Q: What does LAK on r2SCAN geometries give for an O atom (bonded to 2 In and 2 Ga; to 2 In and 1 Ga without the defect; 3.02 Å from the defect) at an O vacancy (charge +2; the missing O was bonded to 1 In and 2 Ga; nearest metals Ga at 2.1 Å, Ga at 2.2 Å, In at 2.9 Å, In at 3.3 Å and Ga at 3.4 Å) in amorphous indium-gallium oxide (1:2 In:Ga) (remark: such values missed their lab check; a learned potential made the glass)?
A: The quadrupole coupling C_Q of ¹⁷O is 1.75 MHz.